* oxygen vacancy near the a-HfO2/a-SiO2 interface, 0.8 Å into the amorphous SiO2 from interface 1: TASK (remark: one site in one model; a metastable level in HSE06; a lower state of another sort isn't counted; the same calculation in HSE06 missed its lab check) transition level above valence band of amorphous HfO2 (-1/-2) 4.39 eV